First-principles data

tetragonal Cr2Ca2O5 (space group P4/mmm) | DFT-PBEsol (remark: not the ground state) | net magnetic moment μ 0.65 Bohr magnetons per atom
Fe2In3 (space group P-3m1), +1% biaxial strain in the (0001) plane | WC | net magnetic moment μ 0.90 Bohr magnetons per atom
MgNiSn2O6 (space group R3) | DFT-HSE06 | net magnetic moment μ 0.20 Bohr magnetons per atom
Ba2FeF6 (space group I4/mmm), spins alternating (001) planes | DFT-PBEsol | net magnetic moment μ 0.00 Bohr magnetons per atom
trigonal Cr3Nb3C2N4 (space group P3m1) | MS-B86bl | net magnetic moment μ 0.56 Bohr magnetons per atom
Co3NiCu2 (space group Amm2) | DFT (LDA) | net magnetic moment μ 0.86 Bohr magnetons per atom
cubic AuCo7 (space group Fm-3m) | BEEF-vdW | net magnetic moment μ 1.51 Bohr magnetons per atom
tetragonal Ni8N (space group P42/mnm) | DFT-PBEsol | net magnetic moment μ 0.28 Bohr magnetons per atom
FeIr2Co (space group Pmmn), +2% biaxial strain in the (001) plane | MS-B86bl | net magnetic moment μ 0.88 Bohr magnetons per atom
monoclinic Ni3Pd2Co2 (space group Cm), shear strain of +4.5% between the [010] and [100] directions | DFT-HSE06 (remark: doubtful: the cells may be in different spin or electronic states, so their differences needn't come from the stated change) | net magnetic moment μ 1.03 Bohr magnetons per atom
trigonal Fe2Ir7 (space group P-31m) | DFT-r2SCAN (remark: not the ground state) | net magnetic moment μ 0.73 Bohr magnetons per atom
Fe4IrMnSi2 (space group P-4m2) | DFT-HSE06 | net magnetic moment μ 1.61 Bohr magnetons per atom